{"compound": "HfRe2N6", "space_group": "#141", "method": "r²SCAN+rVV10", "magnetic moment per atom [μB/atom]": 0.00}
{"compound": "LaGeSe4", "space_group": "P21/m", "method": "r²SCAN+D4", "calculated density [g/cc]": 5.92, "N(E_F) [per eV per atom]": 0.249}
{"compound": "BaHfTe2", "space_group": "#194", "method": "r²SCAN+rVV10", "calculated density [g/cc]": 7.74, "decomposition energy ΔE_d (compound minus competing phases) [meV per atom]": 316, "cohesive energy [eV per atom]": 4.63, "N(E_F) [per eV per atom]": 0.72}
{"compound": "Cs2Mg2RhSb3O12", "space_group": "#2", "method": "r2SCAN meta-GGA", "bulk modulus B_0 [GPa]": 76}
{"compound": "Y5Zr16N24", "space_group": "P-3m1", "method": "r2SCAN meta-GGA", "rigidity modulus [GPa]": 99, "elastic modulus (E) [GPa]": 248}
{"compound": "copper aluminum ditelluride", "space_group": "#164", "method": "r2SCAN meta-GGA", "cell volume per atom [Å3/atom]": 28.9}
{"compound": "GdYBi22Cu8O48", "space_group": "#5", "method": "r²SCAN+U", "remark": "the magnetic order is undecided", "magnetic moment per atom [μB/atom]": 0.09}
{"compound": "RaSiN2", "space_group": "#64", "method": "r²SCAN+D4", "formation energy per atom [eV per atom]": -1.32}
{"compound": "Ba32Ga12O", "space_group": "#1", "method": "r²SCAN+rVV10", "formation energy per atom [eV per atom]": -0.39}
{"compound": "KVO2(SO4)·3H2O", "space_group": "#4", "method": "r²SCAN+rVV10", "magnetic moment per atom [μB/atom]": 0.00}
{"compound": "Bi2Mg8O11", "space_group": "P21", "method": "r²SCAN+U", "cell volume per atom [Å3/atom]": 11.2}
{"compound": "K6MgTa2(PO4)6", "space_group": "P3", "method": "r²SCAN+rVV10", "cell volume per atom [Å3/atom]": 15.0}
{"compound": "SrPt2Si2", "space_group": "#129", "system": "face: (0 0 1)", "method": "r²SCAN, with faces that a learned potential relaxed and DFT didn't", "formation energy of a 5 nm nanoparticle from MLIP-relaxed slabs (no DFT relaxation) [eV per atom]": -0.790}
{"compound": "TlInUS3", "space_group": "Cmcm", "method": "r²SCAN+rVV10", "formation energy per atom [eV per atom]": -1.04}
{"compound": "HfTeSe", "space_group": "#12", "method": "r²SCAN+rVV10", "cell volume per atom [Å3/atom]": 28.3}
{"compound": "BaSr(CN2)2", "space_group": "P4/nbm", "method": "r2SCAN meta-GGA", "magnetic moment per atom [μB/atom]": 0.00}